[PET-OMAD-S (machine-learned potential)] Al3In3P2As3Sb (space group Pmm2): formation enthalpy = -0.27 eV per atom
[vdW-DF-cx] cubic AgSnSb (space group F-43m): G_VRH = 6.57 GPa, aggregate Young's modulus Y (VRH) = 19.02 GPa, elastic tensor component C11 = 83.28 GPa, elastic tensor component C12 = 48.49 GPa, elastic tensor component C44 = 2.95 GPa, Poisson's ratio from the Hill-averaged bulk and shear moduli = 0.447